First-principles data

| compound | symmetry | method | La 5d PDOS per atom integrated over occupied states | EF-referenced center of mass of the occupied La 5d partial DOS [eV] | La 4f PDOS per atom integrated over occupied states | EF-referenced center of mass of the occupied La 4f partial DOS [eV] | Cu 3d PDOS per atom integrated over occupied states | EF-referenced center of mass of the occupied Cu 3d partial DOS [eV] |
|---|---|---|---|---|---|---|---|---|
| intermetallic La2Cu4AgSn3 | P-4m2, no. 115 | DFT-r2SCAN | 2.2 | -2.27 | 0.2 | -1.68 | 9.7 | -3.18 |